gaseous SiF3O⁻, singlet, anion of: trifluorosiloxy radical; ωB97X-D3(BJ); zero-point energy: 0.333 eV; lowest harmonic wavenumber: 270 cm-1; highest harmonic wavenumber: 1212 cm-1
amorphous SiO2 with 4.1×10¹⁴ OH/cm², reaction O-H* + O-Hf(OH)3* → (O)2Hf(OH)2* + H2O (condensation; following O-H* + HfCl4 → O-HfCl3* + HCl and then O-HfCl3* + H2O → O-HfCl2(OH)* + HCl and then O-HfCl2(OH)* + H2O → O-HfCl(OH)2* + HCl and then O-HfCl(OH)2* + H2O → O-Hf(OH)3* + HCl; the grafted Hf is bonded to one O and one OH of the surface), in-plane supercell area 1.45 nm²; r2SCAN+rVV10 (remark: one patch of a glass that a learned potential made); zero-point correction to the activation barrier: -0.07 eV
alpha-quartz GeO2 (P3121), N dopant on an O site, charge 0, spin 1/2, about C1 symmetry, nucleus: O with 2 Ge at 1.74 Å, 2.85 Å from the atom with the most spin; r2SCAN on HSE06 geometries; quadrupole coupling eQVzz/h of ¹⁷O: -7.32 MHz; net spin on the atom (in its Voronoi cell): 0.003 electrons
the reaction Rh(C2H4)(PF3)2* → Rh(PF3)2* + C2H4* on Al/Rh-terminated RhAl(110); r2SCAN+rVV10//rev-vdW-DF2 (remark: this method puts whole depositions too far uphill); reaction energy (each species adsorbed separately): -0.62 eV
Ru(10-15) with adsorbed NH3; rev-vdW-DF2 (remark: this method missed its lab check on binding energies); harmonic free energy of adsorption at 10 Pa (200 °C): -0.24 eV; harmonic free energy of adsorption at 10 Pa (300 °C): -0.03 eV; harmonic free energy of adsorption at 10 Pa (400 °C): 0.18 eV
Ar + V system (two neutral atoms in free space), for the lowest state found, signed by the polarity of the vanadium end; scalar-relativistic r2SCAN; dipole moment (0.5 Å apart): 2.05 D; dipole moment (0.6 Å apart): 1.25 D; dipole moment (0.7 Å apart): 1.60 D; dipole moment (0.8 Å apart): 1.78 D; dipole moment (0.9 Å apart): 1.45 D; dipole moment (1 Å apart): 0.13 D
β-Si3N4, interstitial Si, net magnetization 1 μB (q = -1), 0 μB (q = -2); DFT (r2SCAN) (remark: such barriers missed their lab check, and real ones can be far lower); classical capture barrier from the configuration-coordinate curves (electron capture at charge -1): 0.01 eV; Marcus capture barrier (electron capture at charge -1): 0.01 eV; Marcus capture barrier (hole capture at charge -2): 1.47 eV
atomic H adsorbed on Mo(110) precovered with 2.3 PhEt per nm², 1.75 nm² cell, PhEt: ethylbenzene; r2SCAN+rVV10//rev-vdW-DF2 (remark: the same calculation in rev-vdW-DF2 missed its lab check on clean surfaces); formation energy (against H2(g)): -0.79 eV
gaseous WCl3Br2⁻, triplet, anion of: dibromotrichlorotungsten; ωB97X-D3(BJ); W-Cl distance (center to ligand): 2.278 Å; W-Br distance (center to ligand): 2.532 Å; Br-W-Br angle: 180 degrees; Br-W-Cl angle: 90 degrees; Cl-W-Cl angle: 120 degrees
the gas-phase insertion Pt(MeCp)(CH3)3 + SiH2 → Pt(SiH2CH3)(MeCp)(CH3)2; ωB97X-D3(BJ); Hirshfeld charge on the Pt in the product: 0.39 e; Hirshfeld charge on the Si in the product: 0.20 e
a-InGaZnO (In:Ga:Zn = 2:2:1), O atom (bonded to 2 In and 1 Ga; 1.78 Å from the defect) at interstitial H (charge -1; as a hydroxyl; nearest metals In at 2.6 Å, In at 2.8 Å, In at 2.9 Å, Ga at 3.0 Å and In at 3.1 Å); DFT (r2SCAN) (remark: not checked against measurements; a learned potential made the glass; the structure isn't a minimum in HSE06; metals trap two of the electrons, and in HSE06 such forms are almost never as stable as charge +1; includes a lasting rearrangement of the glass; without the cell's charged background, about 0.2 eV higher per unit of positive charge; with the core hole its sign may differ); initial-state O 1s binding-energy shift (relative to its element's mean in the defect-free film): -0.16 eV; initial-state O 1s binding-energy shift (relative to the same atom without the defect): 0.17 eV
C2H4(ads) → 2 CH2(ads) on IrSi(011) (Si termination, cell axes b < a < c); optB88-vdW//rev-vdW-DF2 (remark: the same calculation in rev-vdW-DF2 missed its lab check); activation barrier from the adsorbed reactant: 1.52 eV; energy of the transition state relative to the gas-phase reactant: 0.44 eV